First-principles data

C1 Sn1 V2 (Ama2) | mTASK | calculated bandgap 0.00 eV
Pb2BO3Br (P321) | DFT (PBEsol) | mh* (harmonic average over directions) 1.069 m_e | Voigt–Reuss–Hill shear modulus 15.17 GPa | isotropic Young's modulus in the Voigt–Reuss–Hill (VRH) scheme 39.46 GPa | elastic stiffness c11 72.12 GPa | elastic stiffness c12 41.54 GPa
CaPtSe3 (P63/mmc) | DFT-LDA | density of states within about 0.2 eV of the Fermi energy 0.211 states/eV per atom
Cd2 S1 Te4 Zn3 (R3m) | r2SCAN meta-GGA | ΔHf -0.56 eV per atom
Co2 Si3 V1 (R3m) | DFT (PBEsol) | ΔHf -0.55 eV per atom
Ni4 Si3 Sr2 (I-4m2) | r2SCAN meta-GGA | volume 17.6 Å^3/atom
C10H7Cl2NO3S (P-1) | HSE06+D3 | calculated bandgap 3.79 eV
delafossite LaCuO2 (R-3m), +0.8% biaxial strain in the (10-10) plane | r2SCAN meta-GGA | calculated Eg^dir 2.779 eV
Se6 Te1 Ti2 (C2/m) | HSE06 hybrid DFT | calculated bandgap 0.46 eV
palladium monotelluride (Fm-3m) | HSE06 hybrid DFT | calculated bandgap 0.00 eV [experiment: PdTe (NiAs type, P63/mmc): band gap = 0 eV (a metal, no gap)]
Co1 Ir1 Si2 W2 (R-3m) | r2SCAN+rVV10 | ΔHf 0.19 eV per atom
Bi2 Cd4 O1 (I4/mmm) | vdW-DF-C09 | volume 22.8 Å^3/atom